Formula	Case	Method	Remark	Result
tetragonal perovskite barium metatitanate	Cd replacing Ti	r²SCAN with HSE06 band edges	the perfect host is probably unstable at 0 K; a further charge may be stable	maximum stable charge state 0.00 e; lower limit of the stable charge states -2 e
isolated V adatom on clean β-Mo2N(001)	-	r²SCAN+rVV10	this method missed its lab check on metal adatoms; the slab's magnetism may be an artefact	Eb of the adatom relative to the free atom (negative = bound) -3.409 eV